First-principles data

Formula, Symmetry, Method, Result
AsKS5Sn, Pbam, r²SCAN with spin–orbit coupling, SOC-induced valence-band spin splitting 0.00 meV; valence-band spin-splitting coefficient α 0.00 eV Å; conduction band spin-splitting energy 0.00 meV; conduction-band spin-splitting coefficient α 0.00 eV Å
GeSi, P-3m1, r²SCAN with spin–orbit coupling, SOC-induced valence-band spin splitting 0.00 meV; valence-band spin-splitting coefficient α 0.00 eV Å; conduction band spin-splitting energy 0.00 meV; conduction-band spin-splitting coefficient α 0.00 eV Å
C13H15ClN4O3, P1, r²SCAN with spin–orbit coupling, SOC-induced valence-band spin splitting 0.00 meV; conduction band spin-splitting energy 0.00 meV
C16H12I2N4, P21/c, r²SCAN with spin–orbit coupling, SOC-induced valence-band spin splitting 0.00 meV; valence-band spin-splitting coefficient α 0.00 eV Å; conduction band spin-splitting energy 0.00 meV; conduction-band spin-splitting coefficient α 0.00 eV Å
Br5ITl6, C2/m, r²SCAN with spin–orbit coupling, SOC-induced valence-band spin splitting 0.00 meV; valence-band spin-splitting coefficient α 0.00 eV Å; conduction band spin-splitting energy 0.00 meV; conduction-band spin-splitting coefficient α 0.00 eV Å
potassium sodium neptunium oxide K3Na2NpO6, C2/m, r²SCAN with spin–orbit coupling, SOC-induced valence-band spin splitting 0.00 meV; valence-band spin-splitting coefficient α 0.00 eV Å; conduction band spin-splitting energy 0.00 meV; conduction-band spin-splitting coefficient α 0.00 eV Å
AsCl6Rb3, P21/c, r²SCAN with spin–orbit coupling, SOC-induced valence-band spin splitting 0.00 meV; valence-band spin-splitting coefficient α 0.00 eV Å; conduction band spin-splitting energy 0.00 meV; conduction-band spin-splitting coefficient α 0.00 eV Å
C18H10N4O4Zn, P-1, r²SCAN with spin–orbit coupling, SOC-induced valence-band spin splitting 0.00 meV; valence-band spin-splitting coefficient α 0.00 eV Å; conduction band spin-splitting energy 0.00 meV; conduction-band spin-splitting coefficient α 0.00 eV Å
C16H12BrFO2S, P-1, r²SCAN with spin–orbit coupling, SOC-induced valence-band spin splitting 0.00 meV; valence-band spin-splitting coefficient α 0.00 eV Å; conduction band spin-splitting energy 0.00 meV; conduction-band spin-splitting coefficient α 0.00 eV Å
monoclinic CaGe2O5, -, r²SCAN with spin–orbit coupling, SOC-induced valence-band spin splitting 0.00 meV; valence-band spin-splitting coefficient α 0.00 eV Å; conduction band spin-splitting energy 0.00 meV; conduction-band spin-splitting coefficient α 0.00 eV Å
Ag2S2Se2SnSr, C2, r²SCAN with spin–orbit coupling, SOC-induced valence-band spin splitting 0.00 meV; valence-band spin-splitting coefficient α 0.05 eV Å; conduction band spin-splitting energy 0.00 meV
C12H17N3O3, P-1, r²SCAN with spin–orbit coupling, SOC-induced valence-band spin splitting 0.00 meV; valence-band spin-splitting coefficient α 0.00 eV Å; conduction band spin-splitting energy 0.00 meV; conduction-band spin-splitting coefficient α 0.00 eV Å